Formula	Symmetry	System	Theory	Result
beta-Ga2O3	C2/m	Y on Ga's site, octahedral Ga site, neutral	DFT-HSE06	distance from Y to O (the 3 nearest O) 2.14 Å; stretching force constant between Y and O (the 3 nearest O) 8.8 eV/Å²; distance from Y to O (the 4th nearest O) 2.25 Å; stretching force constant between Y and O (the 4th nearest O) 5.0 eV/Å²; distance from Y to O (the 5th to 6th nearest O) 2.28 Å; stretching force constant between Y and O (the 5th to 6th nearest O) 3.9 eV/Å²
MgO	Fm-3m	Y on Mg's site, charge +1	DFT-r2SCAN	distance from Y to O (the 6 nearest O) 2.19 Å; stretching force constant between Y and O (the 6 nearest O) 6.8 eV/Å²